First-principles data

erbium nickel germanide (ErNi₂Ge₂) (space group I4/mmm, #139), (001) surface; learned potential, on a structure that it relaxed and DFT didn't; H adsorption energy from a machine-learned potential (structure relaxed with the same potential): -0.19 eV; N adsorption energy from a machine-learned potential (structure relaxed with the same potential): -0.65 eV; E_ads(H) − E_ads(N) (MLIP relaxation and energies): 0.46 eV
lanthanum palladium silicide (LaPdSi₂) (space group Cmcm, #63), (001) surface; learned potential, on a structure that it relaxed and DFT didn't; H adsorption energy from a machine-learned potential (structure relaxed with the same potential): -0.47 eV; CH₃ adsorption energy from relaxation with a machine-learned potential: 0.22 eV
FeCoSi2 (space group P21), (100) surface; PET-MAD, on a structure that it relaxed and DFT didn't; H adsorption energy from a machine-learned potential (structure relaxed with the same potential): -0.22 eV; S adsorption energy from a machine-learned potential (structure relaxed with the same potential): -1.27 eV; E_ads(H) − E_ads(S) (MLIP relaxation and energies): 1.05 eV
ruthenium rhodium arsenide (RuRhAs₂) (space group Pmn2₁, #31), (101) surface; learned potential, on a structure that it relaxed and DFT didn't; H adsorption energy from a machine-learned potential (structure relaxed with the same potential): -0.22 eV; CH₃ adsorption energy from relaxation with a machine-learned potential: 0.40 eV; ΔE_H* − ΔE_CH₃* (ML potential, structure optimized with the same potential): -0.62 eV
zirconium copper arsenide (Zr₂Cu₄As₅) (space group I4/mmm, #139), (116) surface; learned potential, on a structure that it relaxed and DFT didn't; H adsorption energy from a machine-learned potential (structure relaxed with the same potential): -0.53 eV; CH₃ adsorption energy from relaxation with a machine-learned potential: 0.32 eV; ΔE_H* − ΔE_CH₃* (ML potential, structure optimized with the same potential): -0.86 eV
Ni₂GaGe₂Sb (space group R3̄m, #166), (0001) surface; learned potential, on a structure that it relaxed and DFT didn't; H adsorption energy from a machine-learned potential (structure relaxed with the same potential): 0.40 eV; CO adsorption energy from relaxation with a machine-learned potential: -0.10 eV; ΔE_H* − ΔE_CO* (ML potential, structure optimized with the same potential): 0.51 eV
Mg3Hf3Pd2 (space group P4/mmm), (001) surface; PET-MAD, on a structure that it relaxed and DFT didn't; H adsorption energy from a machine-learned potential (structure relaxed with the same potential): -0.16 eV; CO adsorption energy from relaxation with a machine-learned potential: -1.22 eV; ΔE_H* − ΔE_CO* (ML potential, structure optimized with the same potential): 1.06 eV
intermetallic CuGa (space group P4/mmm, #123), (101) surface; PET-MAD, on a structure that it relaxed and DFT didn't; H adsorption energy from a machine-learned potential (structure relaxed with the same potential): 0.12 eV; CO adsorption energy from relaxation with a machine-learned potential: -0.39 eV; ΔE_H* − ΔE_CO* (ML potential, structure optimized with the same potential): 0.51 eV